DFT results

amorphous Si3N4 with 4.3 NH2 and 4.3 NH per nm², reaction N-H* + Ru(tmm)(CO)3 → N-Ru(CO)3(tmm·H)* (Ru(tmm)(CO)3 = tricarbonyl(trimethylenemethane)ruthenium) at a full inhibitor layer of benzoic acid (bound by PhCOOH + NH2* → C7H5O2* + NH3; 4.3 per nm²), 1.16 nm² cell, gas at 10 Pa | transition-state theory on optB88-vdW//r2SCAN+rVV10 (remark: not checked against measurements; from a constrained structure, not a true saddle; its edge-sharing tetrahedra may be unusually reactive; one patch of a glass that a learned potential made; the slab has a lower form; with estimated vibrations) | Arrhenius activation energy of the surface reaction starting from the adsorbed state at 250 °C: 4.97 eV | log10 of the surface reaction rate constant relative to the adsorbed state, k in s⁻¹, T = 250 °C: -34.7 | log10 of the reactive sticking probability at 250 °C: -46.9
4H-SiC (space group P63mc), vacancy of Si next to interstitial H, 4H polytype, charge -2, spin 1/2, on the quasi-cubic site of Si, about C1 symmetry, nucleus: Si with 4 C at 1.83 to 1.90 Å, 1.83 Å from the atom with the most spin, the higher in isotropic coupling's size of 2 such | DD-PBE0 on HSE06 geometries (remark: the isotropic part lacks core polarization) | A_iso(²⁹Si): 29.4 MHz | anisotropic HF interaction constant b for ²⁹Si (defined by A∥ = a + 2b): 0.48 MHz